DFT results

compound & symmetry & system & theory & remark & result \\
\hline
the aqueous cleavage of the Si-O bond of Si(OSiH3)3-OH (a cluster model of SiO2) by HF2⁻ with NH4⁺ & - & 3 further explicit waters, etchant at 1 mol/L, its parts already together, associative path & PBE0-D3(BJ)/SMD//B3LYP-D4 & this method missed its lab check & relative Gibbs energy of the post-reaction complex (25 °C, separated reactants as zero) 11.5 kJ/mol \\
Ni3C & R-3c & - & rev-vdW-DF2 & - & cell volume per atom 9.7 A^3/atom \\
wurtzite GaN & P63mc & interstitial Au & r2SCAN meta-GGA & a lower state may be missing; the spin is unsure & unpaired electron number in the q = +1 state 0.0; unpaired electron number in the q = 0 state 1; Au site-projected magnetic moment inside the PAW augmentation sphere, defect charge 0 0.00 Bohr magnetons \\
4H-SiC & #186 & substitutional manganese on the silicon site, 4H polytype, charge -2, spin 5/2, on the hexagonal site of Si, about C3v symmetry, nucleus: Si with 4 C at 1.82 to 1.90 Å, 3.08 Å from the atom with the most spin, mean of 3 alike & PBEsol on HSE06 geometries & the isotropic part lacks core polarization & isotropic HFCC of ²⁹Si -5.53 MHz; anisotropic ²⁹Si hyperfine constant b (A∥ = a + 2b) -0.44 MHz \\
clean Mo(110) & - & reaction MoCl5 → MoCl4* + Cl* at a full inhibitor layer of butanal (bound by butanal → C4H7O* + ½ H2; 5.9 per nm²), less one molecule per cell,, surface cell area 1.54 nm² & r2SCAN+rVV10 & not checked against measurements; other bonds change too; the inhibitors move aside, over an unknown barrier & reaction energy before product desorption, relative to the separated reactants -2.86 eV \\
O at an interstitial site in amorphous In-Ga-Zn oxide (In:Ga:Zn = 2:3:1 at. ratio) & - & charge -2, as an oxide ion, with O bonded to Ga at 1.84 Å, Ga at 2.00 Å, In at 2.06 Å, Zn at 2.14 Å & r2SCAN meta-GGA & a learned potential made the glass & highest harmonic LVM wavenumber of the defect in a rigid host 665 cm⁻¹; Bader charge on that O atom -1.31 e \\
rock salt AlN with Mg on 25% of the cation sites and Si on 25% of the cation sites & - & stress-free, one quasi-random Al24Mg12Si12N48 cell & r2SCAN+rVV10 & - & ECN(Al) 5.8; average length of bonds to Al 2.021 Å; ECN(Si) 5.6; average length of bonds to Si 1.923 Å; ECN(Mg) 5.9; average length of bonds to Mg 2.112 Å \\
a-Si$_{3}$N$_{4}$ surface bearing 4.3 NH$_{2}$ groups and 4.3 NH groups per nm² & - & reaction N-H* + Ru(EtCp)2 → N-Ru(EtCp)* + EtCpH (Ru(EtCp)2 = bis(ethylcyclopentadienyl)ruthenium) at a full inhibitor layer of butyltrihydroxysilane (bound by Si(nBu)(OH)3 + NH2* → SiC4H11O3* + NH3; 3.4 per nm²), less one molecule per cell,, surface cell area 1.16 nm² & rev-vdW-DF2//r2SCAN+rVV10 & not checked against measurements; an unconfirmed saddle; its edge-sharing tetrahedra may be unusually reactive; one patch of a glass that a learned potential made; the reference layer relaxed to a lower form; the slab has a lower form & ΔE$_{TS}$ (vs. separated reactants) 2.42 eV; ΔE‡ (from the adsorbed state) 3.61 eV; transition-state energy difference between the inhibited and uninhibited surfaces (inhibited − uninhibited, each at its best site) 0.80 eV \\
gas-phase ion-pair formation e⁻ + CF3COMe → CF3⁻ + CH3CO⁺ + e⁻ & - & parent molecule: 1,1,1-trifluoroacetone & r2SCAN-D4//ωB97X-D3(BJ) & not checked against measurements & thermochemical threshold at 0 K 8.87 eV \\
gas-phase dissociative electron attachment e⁻ + ZnCl(OiPr) → ZnCl⁻ + OiPr & - & - & CCSD(T)//ωB97X-D3(BJ) & not checked against measurements & thermochemical threshold at 0 K 1.72 eV \\
reaction 5 TaN(s) + NH3(g) → Ta5N6(s) + 3/2 H2(g) & - & - & optB88-vdW//rev-vdW-DF2 & not checked against measurements & reaction energy from total electronic energies -0.15 eV; ΔG at 200 °C with each gas at 1 bar -0.71 eV; ΔG at 300 °C with each gas at 1 bar -0.76 eV; ΔG at 400 °C with each gas at 1 bar -0.81 eV \\
H$_{2}$* cracking to 2 atomic H* on a RhAl(110) slab with an Al/Rh mixed termination & - & - & rev-vdW-DF2 & it probably has a faster way to split & r‡(H–H), breaking bond 1.18 Å; magnitude of the imaginary frequency at the transition state in the rigid-slab approximation 721 cm⁻¹; net charge on the adsorbate at the saddle point (Bader partitioning) -0.09 e \\
amorphous In-Ga-Zn oxide (In:Ga:Zn = 2:1:1) & - & Ga atom (neighbours O at 1.81, 1.84, 1.90 and 2.30 Å; H at 1.69 Å; nearest metal Zn at 2.93 Å; 1.69 Å from the defect) at interstitial H (charge -1; as H on metal; nearest metals Ga at 1.7 Å, Ga at 1.7 Å, Ga at 2.8 Å, Ga at 3.1 Å and Zn at 3.3 Å) & HSE06 ΔSCF on r2SCAN geometries & not checked against measurements; a learned potential made the glass; usually not the lowest form at this charge; without the cell's charged background, about 0.2 eV higher per unit of positive charge & E$_{B}$(Ga 2p) − ⟨E$_{B}$(Ga 2p, defect-free film)⟩ 0.05 eV \\
amorphous In-Ga oxide (In:Ga = 1:1) & - & Ga atom (neighbours O at 1.84, 1.89, 1.95 and 1.97 Å; H at 1.64 Å; nearest metal Ga at 2.94 Å; 1.64 Å from the defect) at interstitial H (charge -1; as H on metal; nearest metals Ga at 1.6 Å, In at 1.8 Å, Ga at 3.3 Å, In at 3.3 Å and In at 3.5 Å) & r2SCAN meta-GGA & such values missed their lab check; a learned potential made the glass; usually not the lowest form at this charge; includes a lasting rearrangement of the glass & quadrupole interaction constant C_Q of the ⁷¹Ga nucleus 23.9 MHz; EFG tensor asymmetry 0.36 \\
Si–N bond cleavage in Si(CH$_{3}$)(NH$_{2}$)$_{2}$-NHSiH$_{3}$ (a cluster model of SiCN) by HF$_{2}$⁻ in aqueous solution & - & 3 additional explicit water molecules, 1 M etchant, associative mechanism & LC-ωPBE-D3(BJ)/SMD//B3LYP-D4 & this method missed its lab check & relative Gibbs energy of the post-reaction complex (25 °C, separated reactants as zero) 1.1 kJ/mol \\
SiH$_{2}$F$_{2}$(ads) → SiHF$_{2}$(ads) + H(ads) on Si-terminated PtSi(011) (axes b < a < c) & - & - & r2SCAN+rVV10//rev-vdW-DF2 & not checked against measurements & reaction energy at infinite separation of the adsorbed species -1.52 eV \\
Ge dangling bond with three Ge back-bonds in the near-interface region of Ge(001) covered by GeO$_{2}$, model 2 & - & 2.3 Å into the Ge from interface 1, total charge 0, reaction: Ge• + H2 → Ge-H + H & HSE06 + transition-state theory with a kT/h prefactor & one path at one site in one model; the released atom ends up bonded, not free; not checked against measurements & base-10 logarithm of the zero-point-corrected forward rate in s⁻¹ at 125 °C 0.3; base-10 logarithm of the zero-point-corrected forward rate in s⁻¹ at 400 °C 5.7 \\
gas-phase dissociative electron attachment e⁻ + SiMe3(OPh) → SiMe3⁻ + OPh & - & - & B2GP-PLYP-D3(BJ)//ωB97X-D3(BJ) & not checked against measurements; spin-contaminated & thermochemical threshold at 0 K 3.74 eV \\
interstitial hydrogen in low-density amorphous InGaZnO$_{4}$ (4.75 g/cm³) & - & O-In3Ga1 sites, averaged & r2SCAN meta-GGA & a learned potential made the glass; not checked against measurements & ΔE relative to the O-site average, q = +1 0.19 eV \\
reaction NbF$_{5}$(CO)(g) + e⁻ → NbF$_{4}$(CO)⁺(g) + F(g) + 2e⁻ & - & - & PBE0-D3(BJ)//ωB97X-D3(BJ) & not checked against measurements & thermochemical threshold at 0 K 12.93 eV \\
Ag on free-standing divacancy graphene & - & - & HSE06+rVV10 on r2SCAN+rVV10 geometries & the same calculation in r2SCAN+rVV10 missed its lab check & binding energy at the global-minimum site with respect to the free atom, positive if bound 2.85 eV; energy at the penetration transition state, referenced to the free atom -0.64 eV; energy at the most stable site relative to an adatom on the pristine sheet -2.67 eV; saddle-point energy for permeation through the sheet, relative to an adatom on the pristine sheet -0.46 eV \\
amorphous multicomponent oxide with In, Ga and Zn cations in a mole ratio of 5:1:6 & - & Zn atom (bonded to 4 O; 3.88 Å from the defect) at interstitial H (charge -1; as a hydroxyl; nearest metals Zn at 2.4 Å, Zn at 2.5 Å, Zn at 2.5 Å, Ga at 2.7 Å and In at 2.8 Å) & r2SCAN meta-GGA & such values missed their lab check; a learned potential made the glass; it may ionize in a larger cell; metals trap two of the electrons, and in HSE06 such forms are almost never as stable as charge +1; includes a lasting rearrangement of the glass & ⁶⁷Zn C_Q -27.1 MHz; EFG tensor asymmetry 0.25 \\
cleavage of the Al–CH$_{3}$CH(CH$_{2}$)CH$_{3}$ bond in adsorbed Al(CH$_{3}$CH(CH$_{2}$)CH$_{3}$)I2, yielding AlI$_{2}$* + CH$_{3}$CH(CH$_{2}$)CH$_{3}$*, on Al/Sc-terminated Al$_{3}$Sc(111) & - & - & r2SCAN+rVV10//rev-vdW-DF2 & the same calculation in rev-vdW-DF2 missed its lab check & intrinsic activation energy of the surface step, from the adsorbed reactant 1.22 eV; transition-state energy referenced to the vapour-phase reactant -1.26 eV \\
amorphous multicomponent oxide with In, Ga and Zn cations in a mole ratio of 3:1:2 & - & O atom (bonded to 1 In, 1 Ga and 1 Zn; 3.22 Å from the defect) at interstitial H (charge -1; as a hydroxyl; nearest metals Ga at 2.3 Å, In at 2.7 Å, In at 2.7 Å, Zn at 3.1 Å and In at 3.2 Å) & r2SCAN meta-GGA & such values missed their lab check; a learned potential made the glass; metals trap two of the electrons, and in HSE06 such forms are almost never as stable as charge +1; includes a lasting rearrangement of the glass & ¹⁷O quadrupole coupling constant (C_Q) 3.36 MHz; EFG tensor asymmetry 0.62 \\